First-principles data

Pd₂ZnAl (P4/mmm, tetragonal) by DFT-r2SCAN -> unscreened plasma energy of free electrons 7.47 eV, least unscreened plasma energy over polarisations 7.32 eV, lowest plasmon 16.53 eV, plasmonic quality −ε1/ε2 at 633 nm 2.5, sunlight absorbed by an opaque piece 24 %, daylight through a 10 nm film 59 %